Simulation summary

Crystal; Theory; Computed band gap [eV]; lab value
rutile (titania); GFN1-xTB (tight binding); 1.5; band gap 3.05 eV (rutile, crystalline)